compound & case & method & average QTAIM charge of the O atoms directly bonded to it before the impulse [e] \\
\hline
hydroxylated monoclinic HfO2(-111), with 2.3 terminal OH and 2.3 bridging OH per nm², then modified (OH replaced by F: 3.1 per nm²) & recoil ejection of HfF from the surface, kick along the outward normal to the group HfF as a whole with ligands that it shared with its neighbours, which has 6 Hf-O and 1 F-Hf bonds to the surface and whose Hf lies 2.66 Å below the highest atom, 1.31 nm² cell at 0 K & DFT (r2SCAN) & -1.33 \\